Relaxed structures from a DFT study of interstitial H in amorphous In-Ga-Sn-Zn oxide (In:Ga:Sn:Zn = 2:1:1:2)

They can include metastable forms and reference structures, such as a clean host or a free molecule. Learned potentials proposed many of the starting structures, and made any amorphous part.

A periodic cell (Ga10HIn20O85Sn10Zn20, charge -1), relaxed in r2SCAN:
146
Lattice="12.1197 0 0 0 12.1197 0 0 0 12.1197" pbc="T T T"
Zn 2.179 0.179 0.214
In 1.473 3.031 0.227
Ga 8.824 7.253 0.199
In 7.46 11.192 0.229
O 6.911 7.132 0.274
O 4.614 5.287 0.429
Zn 0.214 6.743 0.487
O 8.974 9.216 0.482
Zn 5.572 8.435 0.613
O 11.567 3.005 0.725
O 5.103 11.597 0.662
O 7.078 1.217 0.796
Zn 5.04 1.471 0.84
O 2.146 6.802 1.245
O 2.293 9.887 1.162
Zn 8.221 2.887 1.427
O 6.86 4.449 1.548
H 2.825 0.177 1.67
O 11.82 8.227 1.73
Ga 0.443 9.957 1.731
O 9.631 1.336 1.858
O 9.27 6.764 1.919
Ga 4.976 4.348 1.979
O 11.018 11.015 2.049
O 2.057 3.714 2.136
Ga 11.034 3.961 2.146
Zn 2.755 8.336 2.137
Ga 9.446 9.996 2.138
Zn 3.899 10.933 2.08
O 7.835 10.856 2.219
O 4.748 8.862 2.29
O 4.791 2.593 2.372
O 11.871 5.602 2.36
O 9.283 4.066 2.702
Zn 1.85 5.603 2.734
Zn 8.004 0.561 2.769
Zn 7.868 5.662 2.771
O 1.057 0.989 2.86
In 11.082 0.765 3.23
O 4.314 5.575 3.186
Sn 10.844 7.218 3.157
O 1.104 10.09 3.615
O 9.776 9.018 3.661
Sn 1.413 2.75 3.755
O 11.499 3.005 3.757
O 6.849 7.089 3.843
Zn 5.015 1.414 3.89
Sn 4.894 7.667 3.929
O 4.105 11.815 3.874
O 2.815 7.778 4.004
O 7.083 1.399 4.228
O 9.35 11.99 4.35
In 1.915 11.91 4.519
O 1.744 4.602 4.635
O 9.677 6.4 4.644
In 9.742 4.203 4.791
O 7.532 4.616 4.795
O 12.09 7.529 4.764
Zn 8.374 8.017 4.788
In 3.818 4.659 5.031
O 11.901 0.065 5.08
Sn 1.496 8.846 5.219
O 4.752 2.833 5.25
In 10.543 10.477 5.259
O 2.16 1.812 5.365
Zn 6.665 3.041 5.407
O 5.062 9.019 5.456
Zn 4.842 10.93 5.527
O 4.83 6.391 5.598
Ga 6.666 5.997 5.675
Sn 8.289 0.709 5.854
O 2.601 10.493 5.979
O 9.456 2.601 6.111
O 11.255 4.884 6.248
O 9.471 8.997 6.285
O 7.037 11.152 6.288
O 12.101 9.69 6.365
In 10.816 7.176 6.468
O 7.452 7.401 6.513
Zn 11.584 0.949 6.734
In 1.112 4.326 6.737
O 2.143 7.663 6.73
Zn 4.086 7.958 6.734
O 6.921 1.757 6.891
Zn 3.804 2.067 6.898
O 4.44 0.141 6.994
O 3.191 4.336 7.032
O 9.777 0.033 7.141
O 6.329 5.002 7.317
In 7.776 9.409 7.426
O 0.04 2.607 7.662
In 10.298 3.787 7.813
O 9.7 6.214 7.974
In 2.828 11.249 8.06
O 0.531 11.877 8.092
In 6.213 0.067 8.179
Ga 12.074 9.97 8.202
O 11.771 7.95 8.301
O 4.998 3.022 8.408
Zn 6.982 2.978 8.43
Sn 4.554 5.09 8.442
O 1.046 5.623 8.398
O 4.132 7.112 8.44
In 7.71 6.19 8.48
Ga 1.522 7.519 8.496
O 2.669 1.219 8.78
O 8.508 4.049 8.936
O 1.696 9.56 8.858
O 7.739 10.884 8.914
O 4.724 10.201 8.962
O 7.409 8.162 9.084
O 10.557 10.331 9.231
Sn 9.364 12.057 9.193
O 7.882 1.333 9.303
Sn 0.685 1.328 9.407
Zn 10.726 6.784 9.516
O 10.749 1.369 9.721
In 5.458 8.208 9.739
O 10.994 4.634 9.804
O 5.998 5.929 9.85
O 3.394 4.698 10.026
Ga 0.773 4.754 9.965
O 5.395 0.685 10.118
In 3.981 2.5 10.132
O 1.325 3.042 10.189
O 1.592 7.379 10.398
Ga 9.404 4.142 10.609
Sn 4.774 11.069 10.833
O 2.816 11.22 10.806
Zn 7.254 1.856 11.031
O 6.035 3.34 11.05
In 2.006 9.309 11.095
In 10.466 9.655 11.199
O 8.499 5.557 11.315
O 10.491 7.461 11.28
O 6.262 9.781 11.332
O 9.326 11.684 11.319
O 4.068 8.185 11.36
O 0.576 0.883 11.5
In 3.048 6.21 11.513
O 9.028 2.762 11.694
O 1.056 5.144 11.731
Sn 6.469 5.209 11.702
O 0.201 10.037 11.884
In 10.586 1.269 11.996
O 3.313 1.971 11.995

A periodic cell (Ga10HIn20O85Sn10Zn20, charge -1), relaxed in HSE06:
146
Lattice="12.1197 0 0 0 12.1197 0 0 0 12.1197" pbc="T T T"
Zn 2.177 0.194 0.155
In 1.477 3.049 0.223
O 6.901 7.13 0.249
Ga 8.79 7.286 0.18
In 7.484 11.181 0.246
O 4.632 5.286 0.436
O 8.962 9.267 0.515
Zn 5.567 8.432 0.613
O 11.581 3.016 0.723
Zn 0.359 6.63 0.688
O 5.058 11.621 0.652
O 7.105 1.186 0.79
Zn 5.059 1.492 0.809
O 2.272 9.851 1.139
O 2.259 6.761 1.274
Zn 8.251 2.906 1.409
O 6.865 4.45 1.562
H 2.712 0.171 1.664
O 11.857 8.187 1.731
Ga 0.433 9.938 1.719
O 9.659 1.336 1.853
O 9.281 6.793 1.897
Ga 4.992 4.333 1.979
Zn 3.841 10.981 2.055
O 11.025 10.989 2.091
O 2.03 3.687 2.151
Ga 11.063 3.954 2.161
Zn 2.766 8.345 2.153
Ga 9.433 10.01 2.164
O 7.826 10.871 2.242
O 4.749 8.838 2.3
O 4.808 2.579 2.361
O 11.886 5.594 2.401
O 9.309 4.073 2.699
Zn 8.014 0.577 2.761
Zn 2.073 5.571 2.79
Zn 7.894 5.672 2.753
O 1.038 0.994 2.885
In 11.084 0.755 3.233
O 4.257 5.511 3.198
Sn 10.843 7.215 3.154
O 1.136 10.077 3.611
O 9.778 9.009 3.663
Sn 1.4 2.744 3.774
O 11.499 3.003 3.771
O 6.828 7.082 3.826
Zn 5.016 1.408 3.888
Sn 4.893 7.684 3.942
O 4.07 11.822 3.867
O 2.819 7.773 4.021
O 7.095 1.386 4.236
O 9.358 11.984 4.363
In 1.889 11.911 4.52
O 9.681 6.394 4.623
O 1.778 4.567 4.673
In 9.745 4.206 4.785
O 7.537 4.618 4.787
O 12.071 7.563 4.768
Zn 8.372 8.014 4.774
O 11.889 0.06 5.08
In 3.845 4.621 5.077
Sn 1.493 8.853 5.224
In 10.545 10.466 5.247
O 4.776 2.813 5.269
O 2.165 1.797 5.355
Zn 6.697 3.026 5.401
O 5.044 9.014 5.461
Zn 4.724 10.909 5.531
O 4.833 6.379 5.567
Ga 6.671 5.999 5.651
Sn 8.284 0.685 5.855
O 2.59 10.507 5.986
O 9.432 2.637 6.113
O 11.269 4.895 6.241
O 9.481 9 6.286
O 7.068 11.145 6.31
In 10.804 7.171 6.447
O 12.109 9.721 6.357
O 7.447 7.415 6.475
Zn 11.58 0.95 6.738
O 2.136 7.688 6.742
Zn 4.08 7.922 6.729
In 1.119 4.335 6.755
O 6.928 1.729 6.89
Zn 3.827 2.051 6.917
O 4.434 0.117 7.029
O 9.77 0.068 7.148
O 3.201 4.328 7.06
O 6.324 5.01 7.296
In 7.795 9.416 7.422
O 0.03 2.632 7.657
In 10.291 3.815 7.793
O 9.661 6.198 7.916
In 2.813 11.264 8.095
O 0.543 11.91 8.096
In 6.224 0.042 8.18
Ga 12.063 9.999 8.188
O 11.749 7.952 8.27
O 5.027 3.023 8.426
Zn 7.012 2.956 8.412
O 1.052 5.629 8.404
In 7.684 6.195 8.445
O 4.189 7.08 8.427
Sn 4.577 5.073 8.455
Ga 1.485 7.532 8.49
O 2.661 1.239 8.807
O 8.517 4.05 8.932
O 1.665 9.58 8.856
O 7.761 10.881 8.913
O 7.361 8.156 9.035
O 4.717 10.188 8.985
O 10.568 10.372 9.223
Sn 9.365 12.074 9.187
O 7.873 1.322 9.307
Sn 0.672 1.362 9.399
Zn 10.661 6.812 9.465
O 10.743 1.382 9.707
In 5.446 8.212 9.728
O 10.972 4.691 9.8
O 6.033 5.881 9.847
O 3.428 4.684 10.036
Ga 0.739 4.783 9.974
O 5.385 0.666 10.1
In 4.007 2.495 10.137
O 1.272 3.072 10.197
O 1.638 7.389 10.374
Ga 9.397 4.151 10.602
Sn 4.778 11.067 10.839
O 2.823 11.191 10.793
Zn 7.273 1.857 11.037
O 6.013 3.304 11.127
O 10.258 7.579 11.127
In 1.97 9.312 11.088
In 10.426 9.691 11.187
O 4.093 8.171 11.347
O 9.329 11.704 11.311
O 8.487 5.505 11.385
O 6.266 9.81 11.356
O 0.558 0.887 11.464
In 3.087 6.214 11.488
O 9.048 2.757 11.681
O 1.091 5.16 11.731
Sn 6.473 5.193 11.709
O 0.166 10.017 11.884
In 10.596 1.286 11.981
O 3.291 1.982 11.979

A periodic cell (Ga10HIn20O85Sn10Zn20, charge -1), relaxed in r2SCAN:
146
Lattice="12.1197 0 0 0 12.1197 0 0 0 12.1197" pbc="T T T"
In 7.67 11.325 0.13
In 1.366 3.11 0.19
Ga 8.816 7.264 0.185
O 6.911 7.172 0.31
Zn 1.992 0.257 0.385
Zn 0.128 6.764 0.435
O 8.935 9.25 0.411
O 4.568 5.43 0.536
O 11.438 3.251 0.558
Zn 5.653 8.546 0.623
O 6.923 1.134 0.843
Zn 4.92 1.569 0.944
O 4.362 11.789 0.895
O 2.075 6.978 1.185
O 2.038 10.228 1.429
Zn 8.209 2.718 1.594
O 6.805 4.438 1.609
O 9.634 1.321 1.681
O 11.678 8.127 1.723
Ga 0.184 9.847 1.748
O 9.272 6.628 1.847
O 10.84 10.966 1.916
O 2.076 3.849 2.031
Ga 4.907 4.404 2.036
Zn 2.807 8.485 2
Ga 9.28 9.976 2.145
O 7.662 10.804 2.15
O 1.049 1.029 2.175
Ga 10.978 3.971 2.152
H 2.405 10.753 2.197
O 4.75 8.903 2.299
O 11.895 5.563 2.434
O 4.723 2.667 2.502
Zn 4.452 10.907 2.63
Zn 1.876 5.707 2.698
O 9.256 4.027 2.798
Zn 7.856 5.628 2.815
Zn 7.211 0.328 2.974
In 10.986 0.728 3.092
O 4.152 5.594 3.24
Sn 10.783 7.116 3.182
Sn 1.431 2.637 3.461
O 11.548 2.875 3.613
O 9.648 8.895 3.566
O 0.55 9.926 3.708
O 6.786 7.04 3.778
Sn 4.847 7.613 3.923
O 2.743 7.836 3.876
O 5.44 12.001 3.861
Zn 4.455 1.531 4.066
O 7.73 1.676 4.176
In 1.98 11.666 4.231
O 9.492 11.785 4.344
O 9.601 6.333 4.647
O 2.567 1.58 4.687
O 1.719 4.376 4.66
O 0.008 0.238 4.824
O 12.012 7.454 4.831
Zn 8.3 8.022 4.765
In 9.652 4.149 4.897
O 7.501 4.613 4.949
In 10.755 10.284 4.991
In 3.768 4.631 5.112
Sn 1.456 8.768 5.216
Zn 6.702 2.898 5.271
O 4.809 2.877 5.445
O 5.01 9.049 5.369
Zn 5.381 10.954 5.549
O 4.811 6.379 5.625
Sn 8.493 0.668 5.821
Ga 6.659 6.012 5.807
O 2.606 10.437 5.873
O 9.621 2.48 6.143
O 9.59 8.973 6.214
O 7.228 11.099 6.346
O 11.09 4.841 6.448
O 7.366 7.559 6.422
O 0.066 9.789 6.357
In 10.711 7.093 6.513
Zn 11.749 0.786 6.599
O 2.187 7.561 6.635
In 1.053 4.348 6.691
Zn 4.12 7.996 6.706
O 7.018 1.663 6.85
O 4.587 0.097 6.988
Zn 4.055 2.076 7.148
O 3.181 4.328 7.115
O 9.927 0.028 7.152
O 0.251 2.501 7.518
O 6.325 5.142 7.474
In 7.998 9.328 7.496
In 10.399 3.361 7.935
In 2.89 11.251 7.901
O 9.508 6.678 8.146
O 0.64 11.875 8.066
Ga 12.118 9.941 8.169
In 6.294 0.003 8.298
Zn 7.068 2.962 8.298
O 11.857 7.95 8.259
O 1.056 5.614 8.352
O 4.043 7.177 8.449
Ga 1.599 7.469 8.407
O 5.104 3.082 8.545
Sn 4.52 5.137 8.502
O 2.793 1.257 8.745
O 1.79 9.554 8.739
In 7.665 6.18 8.781
O 8.571 4.031 8.868
O 7.872 10.839 8.967
O 7.232 8.207 9.117
O 4.678 10.354 9.133
Sn 9.439 12.104 9.143
O 10.664 10.374 9.241
Sn 0.772 1.346 9.331
O 7.845 1.302 9.342
O 10.729 1.595 9.481
Zn 10.794 6.829 9.519
In 5.311 8.345 9.733
O 10.982 4.673 9.764
Ga 0.768 4.796 9.935
O 5.849 5.974 9.984
O 3.357 4.717 10.081
In 3.981 2.556 10.244
O 1.308 3.074 10.15
O 5.386 0.746 10.261
O 1.645 7.373 10.301
Ga 9.389 4.178 10.59
In 1.981 9.333 10.883
O 2.627 11.291 10.916
Zn 7.135 1.933 11.042
Sn 4.592 11.233 11.048
O 8.393 5.63 11.134
In 10.486 9.66 11.181
O 9.471 11.754 11.236
O 5.859 3.343 11.292
O 10.5 7.45 11.304
O 0.444 0.887 11.36
O 4.013 8.343 11.424
In 3.026 6.273 11.528
O 6.161 10.081 11.564
O 8.89 2.818 11.668
O 1.042 5.222 11.695
Sn 6.406 5.241 11.801
In 10.57 1.424 11.923
O 0.241 9.818 11.902
O 3.155 1.97 12.065

A periodic cell (Ga10HIn20O85Sn10Zn20, charge -1), relaxed in HSE06:
146
Lattice="12.1197 0 0 0 12.1197 0 0 0 12.1197" pbc="T T T"
O 6.9 7.201 0.232
Ga 8.81 7.237 0.182
In 7.66 11.337 0.154
In 1.369 3.097 0.271
Zn 1.925 0.278 0.385
Zn 0.131 6.826 0.4
O 8.935 9.226 0.385
O 11.434 3.268 0.504
O 4.572 5.481 0.498
Zn 5.639 8.547 0.628
O 6.969 1.143 0.861
Zn 4.938 1.625 0.89
O 4.455 11.817 0.913
O 2.082 6.985 1.167
O 2.012 10.199 1.466
Zn 8.271 2.699 1.551
O 6.788 4.53 1.579
O 9.7 1.306 1.655
O 11.711 8.131 1.788
Ga 0.18 9.853 1.787
O 9.253 6.677 1.874
O 10.813 10.924 1.901
Ga 4.93 4.489 2.018
Zn 2.791 8.471 2.045
O 0.962 1.068 2.099
Ga 10.982 3.971 2.102
Ga 9.275 9.912 2.109
O 1.964 3.719 2.166
H 2.36 10.735 2.227
O 7.705 10.803 2.154
O 4.746 8.889 2.316
O 4.796 2.743 2.428
O 11.883 5.569 2.417
Zn 1.865 5.604 2.545
O 9.246 4.033 2.726
Zn 4.382 10.956 2.659
Zn 7.872 5.604 2.817
Zn 7.19 0.328 2.945
In 11.041 0.679 3.052
O 4.048 5.614 3.215
Sn 10.787 7.095 3.185
Sn 1.302 2.496 3.633
O 11.447 2.939 3.605
O 9.587 8.848 3.555
O 6.729 7.006 3.824
O 0.49 10.035 3.774
O 5.468 12.03 3.857
Zn 4.564 1.624 3.971
Sn 4.81 7.66 3.961
O 2.74 7.971 3.951
O 7.814 1.604 4.183
In 2.152 11.68 4.255
O 9.742 11.818 4.449
O 2.755 1.599 4.633
O 9.646 6.277 4.637
O 0.307 0.716 4.736
In 9.726 4.089 4.832
O 1.66 4.237 4.783
Zn 8.288 7.903 4.787
O 7.545 4.596 4.877
O 11.944 7.58 4.864
In 10.682 10.085 4.968
In 3.702 4.601 5.077
Zn 6.801 2.872 5.251
Sn 1.425 8.86 5.267
O 4.904 2.956 5.399
O 5.049 9.05 5.432
Zn 5.436 10.984 5.539
O 4.753 6.358 5.59
Ga 6.598 5.937 5.715
Sn 8.547 0.639 5.827
O 2.583 10.479 5.963
O 9.586 2.505 6.152
O 9.534 8.866 6.222
O 7.323 11.054 6.194
O 0.02 9.918 6.37
O 11.107 4.822 6.46
In 10.701 7.015 6.534
O 7.378 7.397 6.478
Zn 11.797 0.731 6.554
O 2.144 7.629 6.675
Zn 4.086 7.968 6.715
O 7.043 1.617 6.848
In 1.063 4.308 6.783
O 4.623 0.096 7.03
Zn 4.176 2.084 7.059
O 3.202 4.318 7.114
O 9.955 0.07 7.184
O 6.289 5.048 7.391
In 7.924 9.348 7.422
O 0.23 2.502 7.575
In 10.378 3.354 7.929
In 2.888 11.281 7.96
O 0.615 11.896 8.083
O 9.519 6.628 8.174
O 11.826 7.964 8.245
Ga 12.092 9.977 8.187
Zn 7.075 2.974 8.261
In 6.274 0.069 8.361
O 1.057 5.604 8.409
O 4.088 7.141 8.45
Ga 1.538 7.476 8.427
Sn 4.536 5.101 8.489
O 5.099 3.034 8.554
In 7.607 6.235 8.572
O 2.757 1.216 8.806
O 1.746 9.587 8.777
O 8.566 4.039 8.855
O 7.845 10.881 8.858
O 7.172 8.243 9.033
Sn 9.42 12.113 9.147
O 4.627 10.367 9.181
Sn 0.738 1.351 9.344
O 10.634 10.379 9.261
O 7.827 1.305 9.36
O 10.694 1.598 9.5
Zn 10.781 6.826 9.542
In 5.288 8.368 9.718
O 10.976 4.664 9.776
O 5.936 5.905 9.904
Ga 0.739 4.759 9.983
O 3.39 4.707 10.072
In 3.932 2.543 10.231
O 1.301 3.051 10.208
O 5.367 0.743 10.295
O 1.638 7.39 10.311
Ga 9.366 4.19 10.572
In 1.973 9.34 10.895
Zn 7.127 1.969 11.048
O 2.639 11.264 11.012
Sn 4.592 11.237 11.095
O 8.421 5.6 11.234
In 10.488 9.679 11.196
O 9.428 11.743 11.223
O 0.392 0.814 11.316
O 5.822 3.34 11.331
O 10.527 7.451 11.327
O 4.017 8.338 11.4
In 3.025 6.278 11.494
O 8.892 2.811 11.646
O 6.17 10.098 11.566
O 1.075 5.218 11.723
Sn 6.413 5.255 11.764
In 10.57 1.43 11.889
O 0.233 9.764 11.923
O 3.127 1.966 12.063

A periodic cell (Ga10HIn20O85Sn10Zn20, charge -1), relaxed in r2SCAN:
146
Lattice="12.1197 0 0 0 12.1197 0 0 0 12.1197" pbc="T T T"
O 6.833 0.421 0.013
Zn 1.519 11.58 0.014
Ga 8.842 7.209 0.072
O 8.962 9.08 0.1
In 1.273 2.92 0.192
O 6.912 7.045 0.237
O 4.669 5.288 0.398
Zn 0.259 6.871 0.483
Zn 5.487 8.251 0.476
O 2.083 7.642 0.6
O 11.335 3.218 0.659
Zn 8.415 3.166 1.417
O 6.906 4.446 1.528
O 4.629 11.79 1.464
Zn 3.703 1.423 1.646
O 11.702 8.54 1.733
O 1.86 10.611 1.72
O 9.292 1.415 1.753
O 9.25 6.754 1.801
Zn 7.41 0.683 1.889
Ga 5.059 4.405 1.939
Zn 2.693 8.883 1.931
O 7.521 10.79 1.927
O 10.697 11.234 1.945
Ga 11.072 4.276 2.102
O 4.762 8.812 2.209
Ga 0.134 10.239 2.221
O 11.951 5.904 2.357
Zn 5.653 10.543 2.618
Ga 9.158 10.477 2.64
O 4.477 2.87 2.653
O 9.335 4.295 2.695
O 0.658 0.981 2.777
Zn 7.821 5.785 2.778
Sn 10.656 7.456 3.05
H 3.263 11.791 3.004
O 4.327 5.638 3.094
In 10.748 1.033 3.208
Sn 1.388 2.913 3.278
O 3.232 0.537 3.448
O 11.449 3.217 3.65
O 9.455 8.996 3.607
O 7.1 1.472 3.662
O 2.572 7.961 3.707
Zn 1.328 6.388 3.759
Sn 4.739 7.522 3.828
O 6.774 7.135 3.857
Zn 5.012 1.336 3.954
O 0.261 10.344 4.063
O 5.675 11.495 4.325
O 9.109 11.593 4.257
O 1.863 4.751 4.524
O 9.687 6.535 4.622
O -0.001 7.638 4.629
In 1.404 0.161 4.666
O 7.545 4.675 4.68
In 9.819 4.393 4.789
In 3.91 4.401 4.865
Zn 8.297 8.066 4.907
O 11.447 0.534 5.15
Sn 7.409 0.01 5.194
O 1.799 2.231 5.166
Zn 6.937 2.955 5.168
Sn 1.441 9.079 5.222
O 4.959 2.692 5.328
O 4.817 8.913 5.29
O 4.767 6.243 5.519
O 2.566 10.732 5.473
Ga 6.636 5.997 5.645
In 10.604 10.723 5.656
Zn 4.508 10.773 5.774
O 11.451 5.049 6.112
O 9.481 3.059 6.335
O 9.614 8.966 6.325
In 10.933 7.192 6.423
O 7.121 1.498 6.462
In 1.24 3.98 6.508
O 2.161 7.674 6.476
Zn 10.684 1.553 6.602
O 7.409 7.403 6.567
O 0.138 9.875 6.579
O 7.129 10.756 6.641
Zn 4.125 7.826 6.671
O 3.358 4.072 6.954
O 4.456 0.096 7.149
Zn 4.151 2.06 7.098
O 6.413 4.937 7.224
O 9.817 12.025 7.202
O 12.092 2.591 7.615
In 8.115 9.207 7.738
In 10.52 4.204 7.849
Zn 7.308 2.738 8.049
O 9.75 6.307 7.996
O 1.136 5.367 8.133
Ga 1.671 7.255 8.242
O 11.951 7.843 8.219
O 4.077 6.936 8.333
In 6.254 11.808 8.349
Sn 4.634 4.929 8.362
Ga 0.222 9.895 8.422
O 5.303 2.939 8.502
In 7.741 6.034 8.498
O 4.902 10.05 8.605
O 0.926 11.688 8.609
In 3.112 11.372 8.728
O 2.003 9.296 8.83
O 2.726 1.444 8.879
O 8.601 3.989 8.921
O 7.809 1.112 9.135
O 10.65 10.127 9.224
Sn 9.526 11.954 9.175
Sn 0.665 1.444 9.261
O 7.451 7.984 9.264
O 7.905 10.664 9.353
Zn 10.917 6.837 9.541
In 5.401 8.253 9.531
O 10.745 1.395 9.673
O 6 5.764 9.768
O 11.107 4.785 9.867
Ga 1.03 4.904 9.939
O 5.092 0.528 10.007
O 3.393 4.56 9.955
O 1.608 6.904 10.104
O 1.086 3.1 10.23
In 4.096 2.51 10.255
Ga 9.517 4.122 10.576
Zn 7.228 1.849 10.835
In 2.221 8.897 10.914
O 3.084 10.954 11.002
O 4.159 7.905 11.14
O 5.994 3.235 11.241
O 8.544 5.536 11.236
In 10.739 9.563 11.304
O 9.653 11.631 11.278
O 10.763 7.346 11.381
O 0.546 9.997 11.447
In 3.087 6.077 11.522
O 5.896 9.878 11.511
O 0.471 0.951 11.622
O 8.907 2.744 11.609
Sn 6.505 5.156 11.624
In 7.804 10.666 11.65
Sn 4.893 11.6 11.655
O 1.242 5.078 11.912
In 10.522 1.316 11.974
O 3.144 1.918 12.052

A periodic cell (Ga10HIn20O85Sn10Zn20, charge -1), relaxed in HSE06:
146
Lattice="12.1197 0 0 0 12.1197 0 0 0 12.1197" pbc="T T T"
O 6.846 0.399 0.017
O 8.966 9.069 0.048
Zn 1.503 11.56 0.012
Ga 8.848 7.203 0.075
In 1.267 2.929 0.175
O 6.919 7.038 0.222
O 4.677 5.302 0.388
Zn 0.267 6.876 0.485
Zn 5.49 8.24 0.472
O 2.092 7.643 0.58
O 11.353 3.206 0.681
Zn 8.449 3.193 1.398
O 6.912 4.456 1.519
O 4.625 11.809 1.455
Zn 3.709 1.452 1.627
O 1.835 10.598 1.726
O 9.307 1.425 1.754
O 9.256 6.766 1.804
O 11.708 8.531 1.756
Zn 7.442 0.665 1.891
Ga 5.065 4.422 1.931
Zn 2.676 8.87 1.939
O 7.526 10.776 1.943
O 10.682 11.226 1.986
Ga 11.095 4.271 2.116
O 4.757 8.804 2.211
Ga 0.118 10.232 2.243
O 11.953 5.905 2.367
O 4.508 2.878 2.63
Zn 5.643 10.549 2.614
O 9.357 4.303 2.697
Ga 9.147 10.48 2.689
O 0.653 0.978 2.787
Zn 7.828 5.785 2.775
H 3.248 11.823 2.972
O 4.328 5.642 3.094
Sn 10.66 7.45 3.053
In 10.756 1.035 3.198
Sn 1.385 2.901 3.29
O 3.221 0.555 3.432
O 9.454 8.977 3.605
O 7.092 1.45 3.661
O 11.452 3.214 3.659
O 2.565 7.96 3.723
Zn 1.319 6.385 3.79
O 6.758 7.129 3.849
Sn 4.734 7.524 3.824
Zn 5.005 1.344 3.934
O 0.251 10.337 4.078
O 5.663 11.494 4.334
O 9.073 11.567 4.303
O 1.868 4.747 4.551
O 9.699 6.528 4.618
O 12.109 7.643 4.645
In 1.392 0.158 4.656
O 7.558 4.681 4.679
In 9.831 4.396 4.789
In 3.904 4.41 4.869
Zn 8.298 8.052 4.892
O 11.426 0.524 5.133
Zn 6.934 2.954 5.125
Sn 7.379 0.012 5.204
O 1.775 2.22 5.169
Sn 1.426 9.085 5.228
O 4.953 2.706 5.308
O 4.8 8.903 5.286
O 4.765 6.239 5.499
O 2.548 10.733 5.452
Ga 6.632 5.997 5.63
In 10.595 10.733 5.685
Zn 4.484 10.775 5.772
O 11.451 5.058 6.121
O 9.51 3.071 6.327
O 9.61 8.974 6.337
O 7.137 1.519 6.439
In 10.911 7.193 6.424
In 1.246 3.979 6.517
O 7.414 7.401 6.539
O 2.141 7.692 6.49
Zn 10.698 1.556 6.598
Zn 4.097 7.792 6.649
O 0.137 9.891 6.586
O 7.115 10.777 6.663
O 3.367 4.072 6.958
Zn 4.189 2.065 7.088
O 4.46 0.094 7.173
O 6.398 4.952 7.212
O 9.838 12.031 7.223
O 12.102 2.594 7.62
In 8.088 9.206 7.713
In 10.521 4.211 7.839
O 9.729 6.302 7.99
Zn 7.316 2.714 8.052
O 1.141 5.368 8.131
Ga 1.627 7.263 8.24
O 11.925 7.842 8.209
O 4.129 6.926 8.322
Sn 4.644 4.923 8.363
Ga 0.234 9.921 8.423
In 6.248 11.787 8.383
O 5.309 2.942 8.508
In 7.724 6.032 8.472
O 0.952 11.702 8.619
O 4.889 10.075 8.661
O 1.989 9.294 8.841
In 3.12 11.4 8.764
O 2.727 1.445 8.928
O 8.601 3.987 8.903
O 7.803 1.089 9.142
O 7.405 7.979 9.212
O 10.677 10.149 9.236
Sn 9.529 11.946 9.182
Sn 0.669 1.45 9.263
O 7.925 10.649 9.349
Zn 10.902 6.827 9.535
In 5.381 8.252 9.514
O 10.758 1.371 9.672
O 11.097 4.784 9.849
O 6.023 5.729 9.764
O 3.406 4.56 9.949
Ga 1.035 4.906 9.931
O 5.097 0.531 10.038
O 1.618 6.9 10.092
O 1.056 3.107 10.225
In 4.109 2.518 10.262
Ga 9.504 4.127 10.552
Zn 7.231 1.836 10.852
In 2.223 8.892 10.907
O 3.092 10.949 11.019
O 4.162 7.905 11.127
O 6.008 3.238 11.245
O 8.548 5.524 11.251
In 10.743 9.554 11.283
O 9.654 11.636 11.28
O 10.768 7.345 11.377
O 0.544 9.973 11.449
In 3.094 6.076 11.508
O 5.911 9.882 11.538
O 0.472 0.953 11.626
O 8.93 2.744 11.596
Sn 6.51 5.155 11.62
In 7.817 10.663 11.65
Sn 4.903 11.582 11.661
O 1.255 5.079 11.897
In 10.532 1.321 11.957
O 3.136 1.981 12.051
